First-principles data

Task: estimate the DFT-LDA result for Al3NP2 in Imm2.
Answer: compression modulus 115 GPa

Task: estimate the DFT (PBEsol) result for platinum silver boride (Pt6Ag2B) in #225 (remark: without LO-TO splitting).
Answer: top zone-centre optical mode 586 cm^-1